Computed values

| crystal | symmetry | method | remark | excess enthalpy over a mechanical mixture of P-4m2 Ag4AuSnSb2 and P-4m2 Ag4AuSnBi2 [meV/atom] |
|---|---|---|---|---|
| Ag4AuSnBiSb | I212121 | rMS-RPBEl | doubtful: it includes the strain energy of another functional's geometry | 1.188 |
| Ag8Au2Sn2Bi3Sb | Fmm2 | r2SCAN | doubtful: the cell and its end members may not have kept one structure | -0.525 |